Formula  Symmetry  Method  Average nearest-neighbor distance at the 6-coordinate Ta site [angstrom]
monoclinic calcium lanthanum tantalum oxide Ca2LaTaO6  P2_1/c, monoclinic  r²SCAN  2.006